Simulation summary

In2 Mo9 Na2 Se11 (C2/c)
functional: HSE
mean atomic volume: 22.7 Å³ per atom

Cs3 O8 P2 Sc1 (P-3m1)
functional: r²SCAN
mean atomic volume: 16.6 Å³ per atom